DFT results

Calculations on perovskite CaZrS₃ with r2SCAN yield a 4d orbital population per Zr atom (occupied states) of 2.6, a 3p orbital population per S atom (occupied states) of 4.9 and a barycentre of the filled part of the S 3p band referenced to the valence band edge E_v of -2.05 eV.
With r²SCAN+rVV10, we obtain for Ag2 Ba1 Se4 Si1 [I4̄2m] a 4d orbital population per Ag atom (occupied states) of 9.9, a barycentre of the filled part of the Ag 4d band referenced to the valence band edge E_v of -4.16 eV, a 5p orbital population per Ba atom (occupied states) of 6.0, a barycentre of the filled part of the Ba 5p band referenced to the valence band edge E_v of -13.64 eV, a 3p orbital population per Si atom (occupied states) of 2.3 and a 4p orbital population per Se atom (occupied states) of 4.8.
With r2SCAN, we obtain for Ca2LaSiN [P4/mmm] a 2p orbital population per N atom (occupied states) of 4.5 and a N 2p-band center vs. E_F (occupied states) of -2.57 eV.
Calculations on Sr2Pt3AuSb4 [P-4m2] with r2SCAN yield a 5d orbital population per Pt atom (occupied states) of 9.2, a Pt 5d-band center vs. E_F (occupied states) of -3.51 eV, a 5d orbital population per Au atom (occupied states) of 9.7, an Au 5d-band center vs. E_F (occupied states) of -5.00 eV, a 5s orbital population per Sb atom (occupied states) of 1.7 and a Sb 5s-band center vs. E_F (occupied states) of -9.82 eV.
Calculations on YP2 [P21/c] with r2SCAN yield a 4d orbital population per Y atom (occupied states) of 2.0, an Y 4d-band center vs. E_F (occupied states) of -3.47 eV, a 3p orbital population per P atom (occupied states) of 3.6 and a P 3p-band center vs. E_F (occupied states) of -3.54 eV.
Calculations on Y2Fe3 [Cmce] with r2SCAN yield a 4d orbital population per Y atom (occupied states) of 2.3, an Y 4d-band center vs. E_F (occupied states) of -1.77 eV, a 3d orbital population per Fe atom (occupied states) of 6.8 and a Fe 3d-band center vs. E_F (occupied states) of -2.20 eV.
With r²SCAN+rVV10, we obtain for LaAcS3 [Pnma] a 5d orbital population per La atom (occupied states) of 1.7, a 4f orbital population per La atom (occupied states) of 0.2, a barycentre of the filled part of the La 4f band referenced to the valence band edge E_v of -1.15 eV, a 6d orbital population per Ac atom (occupied states) of 1.8, a 5f orbital population per Ac atom (occupied states) of 0.5 and a barycentre of the filled part of the Ac 5f band referenced to the valence band edge E_v of -2.86 eV.
Calculations on Fe2 O5 P1 [C2/c] with r²SCAN+U yield a 3d orbital population per Fe atom (occupied states) of 5.9, a barycentre of the filled part of the Fe 3d band referenced to the valence band edge E_v of -5.58 eV, a 3p orbital population per P atom (occupied states) of 1.0, a barycentre of the filled part of the P 3p band referenced to the valence band edge E_v of -7.46 eV, a 2p orbital population per O atom (occupied states) of 5.2 and a barycentre of the filled part of the O 2p band referenced to the valence band edge E_v of -4.93 eV.
With r2SCAN, we obtain for BaY4Si5O17 [P21/m] a 2p orbital population per O atom (occupied states) of 5.1 and a barycentre of the filled part of the O 2p band referenced to the valence band edge E_v of -2.22 eV.
With r2SCAN, we obtain for Cu1 In4 Rh3 [I4/mmm] a 5p orbital population per In atom (occupied states) of 2.1 and an In 5p-band center vs. E_F (occupied states) of -4.12 eV.
With r2SCAN, we obtain for C2 Pd1 Sc4 [Cmcm] a 3d orbital population per Sc atom (occupied states) of 1.7, a Sc 3d-band center vs. E_F (occupied states) of -2.17 eV, a 4d orbital population per Pd atom (occupied states) of 9.3, a Pd 4d-band center vs. E_F (occupied states) of -3.67 eV, a 2p orbital population per C atom (occupied states) of 3.5 and a C 2p-band center vs. E_F (occupied states) of -2.07 eV.
With r2SCAN, we obtain for Ge2 Pd7 Sb1 [I4/mmm] a 5s orbital population per Sb atom (occupied states) of 1.6, a Sb 5s-band center vs. E_F (occupied states) of -10.05 eV, a 5p orbital population per Sb atom (occupied states) of 3.2 and a Sb 5p-band center vs. E_F (occupied states) of -4.50 eV.
With r²SCAN+U, we obtain for K2 Mn2 O21 P6 Sr3 [P2₁] a 3p orbital population per K atom (occupied states) of 6.0, a barycentre of the filled part of the K 3p band referenced to the valence band edge E_v of -12.01 eV, a 3d orbital population per Mn atom (occupied states) of 5.2, a barycentre of the filled part of the Mn 3d band referenced to the valence band edge E_v of -1.98 eV, a 3p orbital population per P atom (occupied states) of 1.1 and a barycentre of the filled part of the P 3p band referenced to the valence band edge E_v of -6.01 eV.
Calculations on Ca1 Cr1 Ni1 O9 P2 [Pnma] with r²SCAN+U yield a 2p orbital population per O atom (occupied states) of 5.0 and a barycentre of the filled part of the O 2p band referenced to the valence band edge E_v of -3.58 eV.
With r²SCAN+rVV10, we obtain for C₁₂H₁₅N₃O [P1̄] a 2p orbital population per N atom (occupied states) of 3.6 and a barycentre of the filled part of the N 2p band referenced to the valence band edge E_v of -5.22 eV.
Calculations on K2BaPaTe4 [P2/m] with r²SCAN+rVV10 yield a 3p orbital population per K atom (occupied states) of 6.0, a barycentre of the filled part of the K 3p band referenced to the valence band edge E_v of -14.31 eV, a 5p orbital population per Ba atom (occupied states) of 6.0, a barycentre of the filled part of the Ba 5p band referenced to the valence band edge E_v of -13.25 eV, a 6d orbital population per Pa atom (occupied states) of 2.4 and a 5f orbital population per Pa atom (occupied states) of 1.8.
With r2SCAN, we obtain for C1 Hf1 In1 Sc2 [P4/mmm] a 3d orbital population per Sc atom (occupied states) of 1.8, a Sc 3d-band center vs. E_F (occupied states) of -2.26 eV, a 5d orbital population per Hf atom (occupied states) of 2.9, a Hf 5d-band center vs. E_F (occupied states) of -2.53 eV, a 5s orbital population per In atom (occupied states) of 1.2 and an In 5s-band center vs. E_F (occupied states) of -6.29 eV.
Calculations on C14H16N8O4Pt [P-1] with r²SCAN+rVV10 yield a 5d orbital population per Pt atom (occupied states) of 7.9, a barycentre of the filled part of the Pt 5d band referenced to the valence band edge E_v of -3.90 eV, a 2p orbital population per C atom (occupied states) of 2.7, a barycentre of the filled part of the C 2p band referenced to the valence band edge E_v of -5.11 eV, a 2p orbital population per O atom (occupied states) of 4.7 and a barycentre of the filled part of the O 2p band referenced to the valence band edge E_v of -3.43 eV.
Calculations on EuAmZrVO6 [Cm] with r²SCAN+U yield a 5f orbital population per Am atom (occupied states) of 6.4, an Am 5f-band center vs. E_F (occupied states) of -0.78 eV, a 4d orbital population per Zr atom (occupied states) of 1.8, a Zr 4d-band center vs. E_F (occupied states) of -5.69 eV, a 3d orbital population per V atom (occupied states) of 3.1 and a V 3d-band center vs. E_F (occupied states) of -3.13 eV.
Calculations on C₆H₁₄N₈O₂ [C2/c] with r²SCAN+rVV10 yield a 2p orbital population per N atom (occupied states) of 3.3 and a barycentre of the filled part of the N 2p band referenced to the valence band edge E_v of -3.63 eV.
With r²SCAN+rVV10, we obtain for Ni2AsSe3 [P-3m1] a 3d orbital population per Ni atom (occupied states) of 8.7, a Ni 3d-band center vs. E_F (occupied states) of -2.68 eV, a 4s orbital population per As atom (occupied states) of 1.9, an As 4s-band center vs. E_F (occupied states) of -10.79 eV, a 4p orbital population per As atom (occupied states) of 3.3 and an As 4p-band center vs. E_F (occupied states) of -3.27 eV.
With r²SCAN+U, we obtain for O7 Ti4 [P1] a 3d orbital population per Ti atom (occupied states) of 2.0, a barycentre of the filled part of the Ti 3d band referenced to the valence band edge E_v of -4.72 eV, a 2p orbital population per O atom (occupied states) of 4.9 and a barycentre of the filled part of the O 2p band referenced to the valence band edge E_v of -5.12 eV.
Calculations on Pt2 Sr2 Zn1 [Immm] with r2SCAN yield a 5d orbital population per Pt atom (occupied states) of 9.4, a Pt 5d-band center vs. E_F (occupied states) of -3.06 eV, a 3d orbital population per Zn atom (occupied states) of 10 and a Zn 3d-band center vs. E_F (occupied states) of -7.38 eV.
Calculations on Cl8 Na6 Tl1 [Fm3̄m] with r²SCAN+rVV10 yield a 6s orbital population per Tl atom (occupied states) of 1.5, a barycentre of the filled part of the Tl 6s band referenced to the valence band edge E_v of -4.88 eV, a 6p orbital population per Tl atom (occupied states) of 1.2, a 3p orbital population per Cl atom (occupied states) of 5.7 and a barycentre of the filled part of the Cl 3p band referenced to the valence band edge E_v of -3.05 eV.
Calculations on ordered WSe₁.₅S₀.₅ [P6̄m2] with r²SCAN+rVV10 yield a 5d orbital population per W atom (occupied states) of 5.0, a barycentre of the filled part of the W 5d band referenced to the valence band edge E_v of -3.38 eV, a 4p orbital population per Se atom (occupied states) of 4.2, a barycentre of the filled part of the Se 4p band referenced to the valence band edge E_v of -3.70 eV, a 3p orbital population per S atom (occupied states) of 4.3 and a barycentre of the filled part of the S 3p band referenced to the valence band edge E_v of -4.43 eV.
With r²SCAN+U, we obtain for Dy1 Mn1 O3 [Pnma] a 5d orbital population per Dy atom (occupied states) of 1.2, a barycentre of the filled part of the Dy 5d band referenced to the valence band edge E_v of -4.40 eV, a 3d orbital population per Mn atom (occupied states) of 4.9, a barycentre of the filled part of the Mn 3d band referenced to the valence band edge E_v of -4.25 eV, a 2p orbital population per O atom (occupied states) of 5.0 and a barycentre of the filled part of the O 2p band referenced to the valence band edge E_v of -3.85 eV.
With r²SCAN+U, we obtain for Mn3 Nb1 O8 [Cc] a 3d orbital population per Mn atom (occupied states) of 4.8, a barycentre of the filled part of the Mn 3d band referenced to the valence band edge E_v of -4.49 eV, a 4d orbital population per Nb atom (occupied states) of 2.5, a barycentre of the filled part of the Nb 4d band referenced to the valence band edge E_v of -4.91 eV, a 2p orbital population per O atom (occupied states) of 4.9 and a barycentre of the filled part of the O 2p band referenced to the valence band edge E_v of -3.78 eV.
Calculations on Ir1 Sn2 Y1 [Cmcm] with r2SCAN yield a 5p orbital population per Sn atom (occupied states) of 2.7 and a Sn 5p-band center vs. E_F (occupied states) of -3.86 eV.
With r²SCAN+rVV10, we obtain for C₃₀H₂₅BBr₃N₆Tl [R3] a 2p orbital population per C atom (occupied states) of 2.8, a barycentre of the filled part of the C 2p band referenced to the valence band edge E_v of -4.65 eV, a 2p orbital population per N atom (occupied states) of 3.3, a barycentre of the filled part of the N 2p band referenced to the valence band edge E_v of -4.61 eV, a 1s orbital population per H atom (occupied states) of 0.7 and a barycentre of the filled part of the H 1s band referenced to the valence band edge E_v of -5.22 eV.
Calculations on Y2Pd12Ga7 [P-3] with r2SCAN yield a 4d orbital population per Y atom (occupied states) of 1.8, an Y 4d-band center vs. E_F (occupied states) of -2.72 eV, a 4d orbital population per Pd atom (occupied states) of 9.3, a Pd 4d-band center vs. E_F (occupied states) of -3.29 eV, a 4s orbital population per Ga atom (occupied states) of 1.2 and a Ga 4s-band center vs. E_F (occupied states) of -7.01 eV.
Calculations on IrSi2 [Cmce] with r2SCAN yield a 5d orbital population per Ir atom (occupied states) of 8.1, an Ir 5d-band center vs. E_F (occupied states) of -4.08 eV, a 3p orbital population per Si atom (occupied states) of 2.7 and a Si 3p-band center vs. E_F (occupied states) of -4.66 eV.
With r2SCAN, we obtain for B4 Co2 Rh2 Y1 [P4₂mc] a 2p orbital population per B atom (occupied states) of 2.5 and a B 2p-band center vs. E_F (occupied states) of -4.62 eV.